Simulation summary

Mo (space group Im-3m), cleavage through a sheet of S on Mo sites in the (100) plane, 2.52 S per nm² or 1 per 4 primitive cells of the plane, neutral cell, cut between atomic planes 1.58 Å apart
functional: PBEsol on rescaled r²SCAN geometries
remark: not checked against measurements; may be of another magnetic state
change in the rigid work of separation per S atom (from the pure crystal's): -2.57 eV
peak traction (in rigid separation, estimated at r2SCAN's peak opening): 38.4 GPa
relative change in the peak traction (from the pure crystal's, estimated at r2SCAN's peak opening): -9.1 %